First-principles data

CoAu₂CuBi₂ (C2/m) was studied in DFT (PBEsol), where its mean distance between the bismuth site and the 9 closest atoms equals 2.939 Å.